Simulation summary

## CuV5O12 (C2)
DFT-r2SCAN results
remark: the magnetic order is undecided
net magnetic moment: 0.11 μB per atom

## YCu2Al5 (Immm)
DFT-r2SCAN results
shear modulus: 66 GPa
Young's modulus: 163 GPa